Calculated properties

Compound & Case & Functional & Remark & Result \\
\hline
bare (111) face of copper & reaction RuO4 → RuO4* (between the inhibitors) at a full inhibitor layer of 1,2,4-triazole (bound by triazole → C2H2N3* + ½ H2; 5.4 per nm²), 1.48 nm² surface unit cell, gas-phase pressure of 10 Pa & transition-state theory on rev-vdW-DF2//r2SCAN+rVV10 & not checked against measurements; from a constrained structure, not a true saddle; the inhibitors move aside, over an unknown barrier; the top may be a constrained point on the way into the layer; with estimated vibrations & Arrhenius E$_a$ of the reaction from the adsorbed state at 250 °C 0.49 eV; log10 k$_{fwd}$ (k$_{fwd}$ in s⁻¹, adsorbed reactant) at 250 °C 7.4; log10 of the probability of reaction per gas-surface collision at 250 °C -5.6 \\
bare WC(0001), ending in W & reaction aniline → NHPh* + H* (by N-H scission), 0.88 nm² surface unit cell, gas-phase pressure of 10 Pa & transition-state theory on rev-vdW-DF2//r2SCAN+rVV10 & this method missed its lab check on sticking probabilities & Arrhenius E$_a$ of the reaction from the adsorbed state at 250 °C 0.74 eV; log10 k$_{fwd}$ (k$_{fwd}$ in s⁻¹, adsorbed reactant) at 250 °C 6.3; lg(k$_{rev}$/s⁻¹), T = 250 °C 4.2; log10 of the probability of reaction per gas-surface collision at 250 °C 0.0 \\
amorphous Al2O3 with 7.2 OH per nm², carrying the product of O-H* + WF6 → O-WF5* + HF & reaction WF5* + H2 → WHF4* + HF, 1.11 nm² cell, gas at 10 Pa & transition-state theory on optB88-vdW//r2SCAN+rVV10 & not checked against measurements; one patch of a glass that a learned potential made; the precursor's own reaction is doubtful; the slab has a lower form & Arrhenius E$_a$ of the reaction from the adsorbed state at 250 °C 1.77 eV; log10 k$_{fwd}$ (k$_{fwd}$ in s⁻¹, adsorbed reactant) at 250 °C -6.1; lg(k$_{rev}$/s⁻¹), T = 250 °C 5.4; −k$_B$ d ln k$_{des}$/d(1/T) of the gaseous product at 250 °C 0.76 eV; base-10 logarithm of the product desorption rate constant in s⁻¹ at 250 °C 8.5; log10 of the probability of reaction per gas-surface collision at 250 °C -19.3 \\
methylated amorphous SiO$_2$ with 2.8 Si-CH$_3$/nm² and 1.4 OH/nm² (model of SiOCH) & reaction Ru(tmm)(CO)3 → Ru(tmm)(CO)2* + CO (Ru(tmm)(CO)3 = tricarbonyl(trimethylenemethane)ruthenium) at a full inhibitor layer of butylphosphonic acid (bound by BuPO3H2 + OH* → PC4H10O3* + H2O; 0.7 per nm²), 1.45 nm² surface unit cell, gas-phase pressure of 10 Pa & transition-state theory on r2SCAN+rVV10 & not checked against measurements; one patch of a glass that a learned potential made; the slab may have a lower form; with estimated vibrations & Arrhenius E$_a$ of the reaction from the adsorbed state at 250 °C 1.88 eV; log10 of the pre-exponential factor for the reaction from the adsorbed state in s⁻¹ at 250 °C 13.1; log10 k$_{fwd}$ (k$_{fwd}$ in s⁻¹, adsorbed reactant) at 250 °C -5.0; lg(k$_{rev}$/s⁻¹), T = 250 °C 11.9; −k$_B$ d ln k$_{des}$/d(1/T) of the gaseous product at 250 °C 0.14 eV; log10 of the product desorption prefactor in s⁻¹ (250 °C) 14.0 \\
bare (110) face of tungsten & reaction Ru(EtCp)2 → C14H17Ru* + H* (by C-H scission; Ru(EtCp)2 = bis(ethylcyclopentadienyl)ruthenium) at a full inhibitor layer of pyridine (bound by pyridine → C5H4N* + ½ H2; 4.7 per nm²), less one molecule per cell,, 1.48 nm² surface unit cell, gas-phase pressure of 10 Pa & transition-state theory on r2SCAN+rVV10 & not checked against measurements; the inhibitors move aside, over an unknown barrier; with estimated vibrations & Arrhenius E$_a$ of the reaction from the adsorbed state at 250 °C 1.02 eV; log10 of the pre-exponential factor for the reaction from the adsorbed state in s⁻¹ at 250 °C 12.6; log10 k$_{fwd}$ (k$_{fwd}$ in s⁻¹, adsorbed reactant) at 250 °C 2.8; lg(k$_{rev}$/s⁻¹), T = 250 °C 6.2; log10 of the probability of reaction per gas-surface collision at 250 °C -4.0 \\
amorphous WO3 with 4.1 OH per nm² (a model of tungsten's native oxide) & reaction EtOH → OEt* + H* (by O-H scission; EtOH = ethanol), 1.46 nm² cell, gas at 10 Pa & transition-state theory on ωB97M-V//r2SCAN+rVV10 & r2SCAN+rVV10 missed its lab check on sticking probabilities; one patch of a glass that a learned potential made; with estimated vibrations & Arrhenius E$_a$ of the reaction from the adsorbed state at 250 °C 1.12 eV; log10 k$_{fwd}$ (k$_{fwd}$ in s⁻¹, adsorbed reactant) at 250 °C 2.7; lg(k$_{rev}$/s⁻¹), T = 250 °C 4.7; log10 of the site-normalized forward reaction rate in s⁻¹ at 250 °C, treating the reaction as irreversible -3.2 \\
bare Ru(0001) & reaction RuO4 → RuO3* + O* at a full inhibitor layer of ethanethiol (bound by EtSH → C2H5S* + ½ H2; 6.3 per nm²), less one molecule per cell,, 1.57 nm² cell, gas at 10 Pa & transition-state theory on rev-vdW-DF2//r2SCAN+rVV10 & not checked against measurements; an unconfirmed saddle; its electronic state is in doubt; the inhibitors move aside, over an unknown barrier; with estimated vibrations & Arrhenius E$_a$ of the reaction from the adsorbed state at 250 °C 0.37 eV; log10 k$_{fwd}$ (k$_{fwd}$ in s⁻¹, adsorbed reactant) at 250 °C 9.6 \\
dimerized Si(100)-(2×1) surface saturated with one Cl atom per dimer atom & reaction Cl* + SiHCl3 → H* + SiCl4, 1.18 nm² surface unit cell, gas-phase pressure of 10 Pa & transition-state theory on HSE06-D3(BJ)//r2SCAN+rVV10 & r2SCAN+rVV10 missed its lab check on sticking probabilities & Arrhenius E$_a$ of the reaction from the adsorbed state at 250 °C 1.86 eV; log10 k$_{fwd}$ (k$_{fwd}$ in s⁻¹, adsorbed reactant) at 250 °C -6.5; lg(k$_{rev}$/s⁻¹), T = 250 °C -6.5; log10 of the probability of reaction per gas-surface collision at 250 °C -20.3 \\
amorphous Si3N4 with 4.3 NH2 and 4.3 NH per nm² & reaction [C5H7O2]* + Mo(NtBu)2(NMe2)2 → NMe2* + [C5H7O2]Mo(NtBu)2(NMe2) (Mo(NtBu)2(NMe2)2 = bis(tert-butylimido)bis(dimethylamido)molybdenum) at a full inhibitor layer of acetylacetone (enol) (bound by Hacac + NH2* → C5H7O2* + NH3; 3.4 per nm²), 1.16 nm² cell, gas at 10 Pa & transition-state theory on ωB97M-V//r2SCAN+rVV10 & not checked against measurements; crowded by its periodic images; from a constrained structure, not a true saddle; its edge-sharing tetrahedra may be unusually reactive; one patch of a glass that a learned potential made; the slab has a lower form; with estimated vibrations & Arrhenius E$_a$ of the reaction from the adsorbed state at 250 °C 5.46 eV; log10 k$_{fwd}$ (k$_{fwd}$ in s⁻¹, adsorbed reactant) at 250 °C -42.0 \\
bare Mo(110) & reaction Ru(tmm)(CO)3 → C7H5O3Ru* + H* (by C-H scission; Ru(tmm)(CO)3 = tricarbonyl(trimethylenemethane)ruthenium) at a full inhibitor layer of butanal (bound by butanal → C4H7O* + ½ H2; 5.9 per nm²), less one molecule per cell,, 1.54 nm² cell, gas at 10 Pa & transition-state theory on rev-vdW-DF2//r2SCAN+rVV10 & not checked against measurements; an unconfirmed saddle; the inhibitors move aside, over an unknown barrier; with estimated vibrations & Arrhenius E$_a$ of the reaction from the adsorbed state at 250 °C 1.90 eV; log10 k$_{fwd}$ (k$_{fwd}$ in s⁻¹, adsorbed reactant) at 250 °C -7.7; lg(k$_{rev}$/s⁻¹), T = 250 °C -5.6; log10 of the probability of reaction per gas-surface collision at 250 °C -23.6 \\
bare C54 TiSi$_2$(001) surface & reaction [C4H7O]* + Ru(tmm)(CO)3 → [C4H7O]Ru(tmm)(CO)2* + CO (Ru(tmm)(CO)3 = tricarbonyl(trimethylenemethane)ruthenium) at a full inhibitor layer of butanal (bound by butanal → C4H7O* + H*; 3.8 per nm²), 1.57 nm² surface unit cell, gas-phase pressure of 10 Pa & transition-state theory on r2SCAN+rVV10 & not checked against measurements; from a constrained structure, not a true saddle; the constraint may raise the top; the slab has a lower form; with estimated vibrations & Arrhenius E$_a$ of the reaction from the adsorbed state at 250 °C 2.36 eV; log10 of the pre-exponential factor for the reaction from the adsorbed state in s⁻¹ at 250 °C 11.4; log10 k$_{fwd}$ (k$_{fwd}$ in s⁻¹, adsorbed reactant) at 250 °C -11.3; lg(k$_{rev}$/s⁻¹), T = 250 °C -3.4; log10 of the probability of reaction per gas-surface collision at 250 °C -23.6 \\
Cu native-oxide surrogate, Cu$_2$O(100) with 5.6 bridging OH per square nanometer & reaction Ru(tmm)(CO)3 → Ru(tmm)(CO)2* + CO (Ru(tmm)(CO)3 = tricarbonyl(trimethylenemethane)ruthenium) at a full inhibitor layer of ethanol (bound by EtOH + OH* → C2H5O* + H2O; 5.6 per nm²), less one molecule per cell,, 1.43 nm² surface unit cell, gas-phase pressure of 10 Pa & transition-state theory on rev-vdW-DF2//r2SCAN+rVV10 & not checked against measurements; with estimated vibrations & Arrhenius E$_a$ of the reaction from the adsorbed state at 250 °C 2.61 eV; log10 k$_{fwd}$ (k$_{fwd}$ in s⁻¹, adsorbed reactant) at 250 °C -12.8; lg(k$_{rev}$/s⁻¹), T = 250 °C 0.6; −k$_B$ d ln k$_{des}$/d(1/T) of the gaseous product at 250 °C 1.07 eV; base-10 logarithm of the product desorption rate constant in s⁻¹ at 250 °C 5.5; log10 of the probability of reaction per gas-surface collision at 250 °C -26.1 \\
amorphous MoO3 with 4.1 OH per nm² (a model of molybdenum's native oxide) & reaction O-H* + hexyne → O-(hexyne·H)* (hexyne = 3-hexyne), 1.46 nm² cell, gas at 10 Pa & transition-state theory on rev-vdW-DF2//r2SCAN+rVV10 & this method missed its lab check on sticking probabilities; one patch of a glass that a learned potential made & Arrhenius E$_a$ of the reaction from the adsorbed state at 250 °C 0.70 eV; log10 k$_{fwd}$ (k$_{fwd}$ in s⁻¹, adsorbed reactant) at 250 °C 5.2; log10 of the site-normalized forward reaction rate in s⁻¹ at 250 °C, treating the reaction as irreversible -3.5 \\
bare TiN(100) & reaction [C2H3O2]* + MoF6 → F* + [C2H3O2]MoF5* at a full inhibitor layer of acetic acid (bound by AcOH → C2H3O2* + ½ H2; 5.6 per nm²), less one molecule per cell,, 1.78 nm² cell, gas at 10 Pa & transition-state theory on r2SCAN+rVV10 & not checked against measurements; with estimated vibrations & Arrhenius E$_a$ of the reaction from the adsorbed state at 400 °C 2.15 eV; log10 of the pre-exponential factor for the reaction from the adsorbed state in s⁻¹ at 400 °C 13.2; log10 k$_{fwd}$ (k$_{fwd}$ in s⁻¹, adsorbed reactant) at 400 °C -2.9; log10 of the site-normalized forward reaction rate in s⁻¹ at 400 °C, treating the reaction as irreversible -2.9 \\
amorphous HfO$_2$ with 6.7 OH/nm² & reaction O-H* + HfCp(NMe2)3 → O-Hf(C5H5)(NMe2)2* + HNMe2 (HfCp(NMe2)3 = (cyclopentadienyl)tris(dimethylamido)hafnium) at a full inhibitor layer of trichloro(propyl)silane (bound by Si(nPr)Cl3 + H* → SiC3H7Cl2* + HCl; 2.5 per nm²), less one molecule per cell,, 1.19 nm² surface unit cell, gas-phase pressure of 10 Pa & transition-state theory on ωB97M-V//r2SCAN+rVV10 & not checked against measurements; a surface atom is drawn up, over an unknown barrier; from a constrained structure, not a true saddle; one patch of a glass that a learned potential made; the top may be a constrained point on the way into the layer; with estimated vibrations & Arrhenius E$_a$ of the reaction from the adsorbed state at 250 °C 1.52 eV; log10 k$_{fwd}$ (k$_{fwd}$ in s⁻¹, adsorbed reactant) at 250 °C -6.6; lg(k$_{rev}$/s⁻¹), T = 250 °C 4.5; log10 of the probability of reaction per gas-surface collision at 250 °C -14.8 \\
bare (0001) face of cobalt & reaction WCl5 → WCl4* + Cl*, 0.84 nm² surface unit cell, gas-phase pressure of 10 Pa & transition-state theory on rev-vdW-DF2//r2SCAN+rVV10 & this method missed its lab check on sticking probabilities; its electronic state is in doubt & Arrhenius E$_a$ of the reaction from the adsorbed state at 250 °C 0.13 eV; log10 k$_{fwd}$ (k$_{fwd}$ in s⁻¹, adsorbed reactant) at 250 °C 11.1; lg(k$_{rev}$/s⁻¹), T = 250 °C 6.6; log10 of the site-normalized forward reaction rate in s⁻¹ at 250 °C, treating the reaction as irreversible 4.1 \\
bare Ir(111) & reaction HfCl4 → HfCl3* + Cl*, 1.02 nm² cell, gas at 10 Pa & transition-state theory on r2SCAN+rVV10 & this method missed its lab check on sticking probabilities & Arrhenius E$_a$ of the reaction from the adsorbed state at 250 °C 0.51 eV; log10 of the pre-exponential factor for the reaction from the adsorbed state in s⁻¹ at 250 °C 13.3; log10 k$_{fwd}$ (k$_{fwd}$ in s⁻¹, adsorbed reactant) at 250 °C 8.4; lg(k$_{rev}$/s⁻¹), T = 250 °C 11.4; log10 of the site-normalized forward reaction rate in s⁻¹ at 250 °C, treating the reaction as irreversible 4.1 \\
hydroxylated monoclinic ZrO2(-111), with 4.5 bridging OH per nm², carrying the product of O-H* + RuCp2 → O-Ru(C5H5)* + CpH & reaction Ru(C5H5)* + H2 → RuH(C5H5)* + H* (with that H on an atom that held the fragment), 1.33 nm² surface unit cell, gas-phase pressure of 10 Pa & transition-state theory on rev-vdW-DF2//r2SCAN+rVV10 & not checked against measurements; a lower path may exist; the precursor's own reaction is doubtful & Arrhenius E$_a$ of the reaction from the adsorbed state at 250 °C 0.84 eV; log10 k$_{fwd}$ (k$_{fwd}$ in s⁻¹, adsorbed reactant) at 250 °C 3.2; lg(k$_{rev}$/s⁻¹), T = 250 °C 1.9; log10 of the site-normalized forward reaction rate in s⁻¹ at 250 °C, treating the reaction as irreversible -5.7 \\